4H-carborundum (P6_3mc), N_C defect (site 1 of 2), 1 in 16 / GGA-PBE / a 3.092 Å / unit-cell edge length c 10.09 Å / avg. dopant–NN distance (4 neighbors) 1.930 Å / volume change per atom -0.510 %
trigonal GaInCu2O4 (P-3m1), Cd_In defect, 1 in 4 / GGA-PBEsol / a 3.136 Å / unit-cell edge length c 11.57 Å / avg. dopant–NN distance (6 neighbors) 2.231 Å / volume change per atom 0.216 %
Mo (Im-3m), Re substituting for Mo, 6.25% Re / GGA-PBE / a 3.158 Å / avg. dopant–NN distance (8 neighbors) 2.736 Å / volume change per atom -0.440 %
PbCdSTe (R3m) / GGA-PBE / a 4.271 Å / unit-cell edge length c 21.02 Å
rock-salt lead monotelluride / GGA-PBEsol / a 6.444 Å / calculated density 8.311 g/cm³ / average nearest-neighbor distance ⟨dNN⟩ 3.222 Å / minimum interatomic distance 3.222 Å; vs observed: a = 6.462 Å (cubic, 299 K), density = 8.16 g/cm³ (given as specific gravity)
monoclinic AlSc5N6 (P2/m) / r²SCAN / a 5.450 Å / lattice parameter b 3.140 Å / unit-cell edge length c 7.689 Å
tetragonal Pb2CsBr5, Rb_Cs defect, 1 in 4 / GGA-PBE / a 8.593 Å / unit-cell edge length c 15.90 Å / avg. dopant–NN distance (10 neighbors) 3.808 Å / volume change per atom -1.226 %
TeSe2 (C2) / GGA-PBE (remark: doubtful) / a 7.706 Å
RuSi (P212121), Al substituting for Si, under +1.5% of biaxial strain in the (001) plane, 1 in 16 / GGA-PBEsol / a 4.623 Å / lattice parameter b 4.760 Å / unit-cell edge length c 4.760 Å / avg. dopant–NN distance (13 neighbors) 2.721 Å / volume change per atom 0.102 %
monoclinic AlBP2 (C2/m), Ge_P defect (next to 1 Al, 2 B and 1 P), 1 in 24 / rVV10 / a 11.98 Å / lattice parameter b 3.468 Å / unit-cell edge length c 6.296 Å / avg. dopant–NN distance (4 neighbors) 2.278 Å / volume change per atom 0.451 %
boron monophosphide, (110) surface slab, about 10 Å thick / GGA-PBE / a 3.215 Å / lattice parameter b 4.547 Å / average nearest-neighbor distance ⟨dNN⟩ 1.933 Å / out-of-plane distance between the outermost atoms 8.305 Å
wurtzite indium monoantimonide, Pb_In defect, 25% Pb / GGA-PBE / a 4.723 Å / unit-cell edge length c 7.925 Å / avg. dopant–NN distance (4 neighbors) 3.030 Å / volume change per atom 4.801 %